r2SCAN+rVV10 run on clean Ag(111) surface after uptake of 6.9 S atoms/nm², reaction H2S(g) → S(surface) + H2(g), 0.86 nm² supercell (remark: this method missed its lab check; a rebuilt layer, which a real surface needn't reach) finished: avg. reaction energy, zero to current coverage = -0.52 eV
r2SCAN+rVV10 run on hydroxylated tetragonal SrTiO3(001) surface with SrO termination in reconstructed form, carrying OH that bridge two Sr and lattice OH, after 3.3 OH per nm² were exchanged for Br, reaction OH(surface) + 1/2 Br2(g) → Br(surface) + 1/2 O2(g) + 1/2 H2(g), 1.21 nm² supercell (remark: not checked against measurements) finished: avg. reaction energy, zero to current coverage = 0.89 eV
HSE06//r2SCAN+rVV10 run on Ge(110), with one H on each top Ge atom, after adsorbing 1.5 O per nm², reaction 1/2 O2(g) → O(surface), 1.36 nm² cell (remark: r2SCAN+rVV10 missed its lab check on metals) finished: avg. reaction energy, zero to current coverage = -2.55 eV, avg. reaction energy, initial coverage 0.7 nm⁻², final coverage as stated = -2.64 eV
RPBE//r2SCAN+rVV10 run on clean Ta(110) surface after uptake of 9.8 O atoms/nm², reaction 1/2 O2(g) → O(surface), 0.92 nm² supercell (remark: r2SCAN+rVV10 missed its lab check) finished: avg. reaction energy, zero to current coverage = -4.39 eV, avg. reaction energy, initial coverage 6.5 nm⁻², final coverage as stated = -4.09 eV
r2SCAN+rVV10 run on GaN(10-10), with one NH2 on each top Ga and one H on each top N, after adsorbing 6.1 HCl per nm², reaction HCl(g) → HCl(surface, split or whole), 0.99 nm² cell (remark: not checked against measurements) finished: avg. reaction energy, zero to current coverage = -1.53 eV, avg. reaction energy, initial coverage 4.1 nm⁻², final coverage as stated = -1.08 eV
rev-vdW-DF2//r2SCAN+rVV10 run on initially bare Ru(10-10), after adsorbing 8.7 F per nm², reaction 1/2 F2(g) → F(surface), 0.92 nm² cell (remark: r2SCAN+rVV10 missed its lab check; its electronic state is in doubt; r2SCAN+rVV10's magnetism here may be an artefact) finished: avg. reaction energy, zero to current coverage = -3.14 eV, avg. reaction energy, initial coverage 6.5 nm⁻², final coverage as stated = -2.85 eV
HSE06//r2SCAN+rVV10 run on originally adsorbate-free Si(100) with buckled dimer rows in p(2×2) order, with 5.1 I nm⁻² added by adsorption, reaction 1/2 I2(g) → I(surface), 1.18 nm² supercell (remark: r2SCAN+rVV10 missed its lab check on metals) finished: avg. reaction energy, zero to current coverage = -1.76 eV, avg. reaction energy, initial coverage 3.4 nm⁻², final coverage as stated = -1.63 eV
r2SCAN+rVV10 run on O-covered cubic TaN(100) at a coverage of 15.6 O atoms/nm², starting from the clean surface, reaction H2O(g) → O(surface) + H2(g), 0.77 nm² supercell (remark: not checked against measurements; a rebuilt layer, which a real surface needn't reach; r2SCAN+rVV10's magnetism here may be an artefact; the slab may be too thin; the starting surface has a lower form) finished: avg. reaction energy, zero to current coverage = -1.89 eV
RPBE//r2SCAN+rVV10 run on rearranged bare (0001) surface of β-Si3N4 after bromine replaces 4.0 nitrogen atoms per square nanometer in a ratio of 3 Br to one N, reaction N(surface) + 3 HBr(g) → 3 Br(surface) + NH3(g), 1.50 nm² supercell (remark: not checked against measurements; a rebuilt layer, which a real surface needn't reach; its edge-sharing tetrahedra may be unusually reactive) finished: avg. reaction energy, zero to current coverage = -1.84 eV, avg. reaction energy, initial coverage 2.7 nm⁻², final coverage as stated = 1.57 eV
r2SCAN+rVV10 run on clean Au(100) surface after uptake of 0.7 I atoms/nm², reaction I(g) → I(surface), 1.34 nm² supercell (remark: this method missed its lab check) finished: avg. reaction energy, zero to current coverage = -2.57 eV
RPBE//r2SCAN+rVV10 run on α-quartz SiO2(0001) with 9.7 F per nm², after adsorbing 0.7 HF per nm², reaction HF(g) → HF(surface, split or whole), 1.44 nm² cell (remark: not checked against measurements; a rebuilt layer, which a real surface needn't reach) finished: avg. reaction energy, zero to current coverage = -0.26 eV
RPBE//r2SCAN+rVV10 run on initially bare Nb(110), after adsorbing 26.1 O per nm², reaction 1/2 O2(g) → O(surface), 0.92 nm² cell (remark: r2SCAN+rVV10 missed its lab check; a rebuilt layer, which a real surface needn't reach) finished: avg. reaction energy, zero to current coverage = -3.79 eV, avg. reaction energy, initial coverage 19.5 nm⁻², final coverage as stated = -3.20 eV
RPBE//r2SCAN+rVV10 run on initially bare rutile SnO2(110), after replacing 3.1 O per nm² by S, reaction O(surface) + 1/2 S2(g) → S(surface) + 1/2 O2(g), 1.29 nm² supercell (remark: not checked against measurements; sensitive to the slab's thickness) finished: avg. reaction energy, zero to current coverage = 1.19 eV
RPA@PBEsol//r2SCAN+rVV10 run on initially bare monoclinic HfO2(-111), after replacing 6.9 O per nm² by 2 Br each, reaction O(surface) + 2 HBr(g) → 2 Br(surface) + H2O(g), 1.31 nm² cell (remark: not checked against measurements; a rebuilt layer, which a real surface needn't reach) finished: avg. reaction energy, zero to current coverage = -0.56 eV
rev-vdW-DF2//r2SCAN+rVV10 run on AlN (10-10) slab with every top Al bonded to one OH and every top N to one H, after swapping 4.3 OH/nm² for Br, reaction OH(surface) + HBr(g) → Br(surface) + H2O(g), 0.93 nm² supercell (remark: not checked against measurements; the starting surface has a lower form) finished: avg. reaction energy, zero to current coverage = 0.02 eV, avg. reaction energy, initial coverage 2.2 nm⁻², final coverage as stated = 0.14 eV
r2SCAN+rVV10 run on bare ZrN(100) following chlorine adsorption, 2.4 × 10¹⁴ cm⁻² Cl added, reaction HCl(g) → Cl(surface) + 1/2 H2(g), 0.84 nm² supercell (remark: not checked against measurements) finished: avg. reaction energy, zero to current coverage = -2.48 eV
rev-vdW-DF2//r2SCAN+rVV10 run on 4.6 S-for-O substitutions per nm² on initially bare bixbyite Y2O3(111), reaction O(surface) + 1/2 S2(g) → S(surface) + 1/2 O2(g), 1.94 nm² supercell (remark: not checked against measurements; a rebuilt layer, which a real surface needn't reach) finished: avg. reaction energy, zero to current coverage = 1.78 eV
r2SCAN+rVV10 run on 4H-SiC(11-20), originally bare, with an adsorbed HBr density of 0.9 nm⁻², reaction HBr(g) → HBr(surface, split or whole), 1.07 nm² supercell (remark: this method missed its lab check on metals) finished: avg. reaction energy, zero to current coverage = -3.42 eV
RPBE//r2SCAN+rVV10 run on diamond(100)-(2×1), with one H on each dimer atom, after adsorbing 2.0 O per nm², reaction H2O(g) → O(surface) + H2(g), 1.01 nm² supercell (remark: r2SCAN+rVV10 missed its lab check on metals; a rebuilt layer, which a real surface needn't reach) finished: avg. reaction energy, zero to current coverage = 1.12 eV
r2SCAN+rVV10 run on initially bare Si0.5Ge0.5(100), with buckled dimers (p(2×2)), after adsorbing 1.6 Cl per nm², reaction 1/2 Cl2(g) → Cl(surface), 1.23 nm² cell (remark: this method missed its lab check on metals; one random arrangement of the alloy) finished: avg. reaction energy, zero to current coverage = -2.57 eV
rev-vdW-DF2//r2SCAN+rVV10 run on rearranged form of bare C54-TiSi2(001), after adsorbing 11.5 I per nm², reaction HI(g) → I(surface) + 1/2 H2(g), 1.57 nm² supercell (remark: not checked against measurements; a rebuilt layer, which a real surface needn't reach) finished: avg. reaction energy, zero to current coverage = -1.19 eV
r2SCAN+rVV10 run on initially bare Cu(100), after adsorbing 1.0 F per nm², reaction HF(g) → F(surface) + 1/2 H2(g), 1.01 nm² cell (remark: this method missed its lab check) finished: avg. reaction energy, zero to current coverage = -0.50 eV
HSE06//r2SCAN+rVV10 run on bare In0.5Ga0.5As(110) following chlorine adsorption, 2.7 × 10¹⁴ cm⁻² Cl added, reaction HCl(g) → Cl(surface) + 1/2 H2(g), 1.46 nm² supercell (remark: r2SCAN+rVV10 missed its lab check on metals; a rebuilt layer, which a real surface needn't reach; the alloy is an ordered stand-in) finished: avg. reaction energy, zero to current coverage = -0.82 eV
r2SCAN+rVV10 run on rearranged form of bare monoclinic ZrO2(001), after replacing 11.2 O per nm² by S, reaction O(surface) + H2S(g) → S(surface) + H2O(g), 1.07 nm² cell (remark: not checked against measurements; a rebuilt layer, which a real surface needn't reach) finished: avg. reaction energy, zero to current coverage = 0.29 eV, avg. reaction energy, initial coverage 8.4 nm⁻², final coverage as stated = 0.61 eV